Crystal  Symmetry  Functional  Formation energy [eV per atom]
trigonal NpInNaBr6  P-31c  r2SCAN+rVV10  -1.47